compound; symmetry; theory; remark; relative energy vs. the R3m polymorph [meV/atom]
3C-SiC; F-43m; PW91; doubtful: it includes the strain energy of another functional's geometry; 0.35